With HISS, we obtain for Ru5Ge in P2/m (-1% uniaxial strain along [010]) a density of states within about 0.2 eV of the Fermi level of 0.673 states/eV per atom, an energy relative to the unstrained cell of 1.291 meV/atom and a uniaxial stress, positive in tension of -2.815 GPa.